crystal, symmetry, case, theory, remark, adsorption energy of NH₃ at a cation site [eV]
(001)-oriented tetragonal Ba₂HfO₄ surface, #139, -, r²SCAN, -, -0.55
(100)-oriented spinel CdFe₂O₄ surface, #227, -, r2SCAN+U, -, -1.24
(001)-oriented orthorhombic MoO₄Sr₂ surface, #64, on: cation, r2SCAN+U, with the NH3 split, -0.77
(01-12)-oriented rhombohedral CrO₃Sc surface, #148, on: cation, r²SCAN, -, -1.29
(110)-oriented cubic Gd₂O₇Ru₂ surface, #227, -, r²SCAN, -, -1.62
In3VO6, Ia-3, "(111) surface, on: cation", r2SCAN+U, with the NH3 split, -1.62
(001)-oriented triclinic MgO₁₀P₂Rb₂W surface, #1, on: cation, r²SCAN, -, -1.33
(100)-oriented cubic Ca₆O₈Zr surface, #225, -, r²SCAN, -, -0.63
(11-20)-oriented hexagonal K₃O₇Si₂Y surface, #193, on: cation, r²SCAN, -, -1.26
(100)-oriented tetragonal MoNiO₆Sr₂ surface, -, on: cation, r²SCAN, with the NH3 split, -1.23
NiSiO3, C2/c, (110) surface, r2SCAN+U, -, -1.25
(100)-oriented B1 CaO surface, -, -, r²SCAN, -, -0.48
ferrous pseudobrookite (FeO₅Ti₂), -, "(110) slab, on: cation, u: Ti 0", r2SCAN+U with 0 eV on Ti, -, -1.06
Fe2O3, Ia-3, "(111) surface, on: cation", r²SCAN, -, -0.99
(211)-oriented cubic Gd₂Mn₂O₇ surface, #227, -, r²SCAN, -, -1.18
FeO, Immm, "(010) surface, on: cation", r2SCAN+U, -, -1.36